Al2S6SnSr [C2/c] by r2SCAN+rVV10 -> average electron effective mass 0.36 m_0
Ca3In3Pt2 [P-62m] by r2SCAN meta-GGA -> main component Vzz of the EFG tensor at Ca 2.53 ×10²¹ V/m², ηQ(Ca) 0.36, abs(CQ) for Ca 2.50 MHz, position of the highest-frequency peak in the calcium NQR spectrum 0.528 MHz, main component Vzz of the EFG tensor at In -9.65 ×10²¹ V/m², ηQ(In) 0.93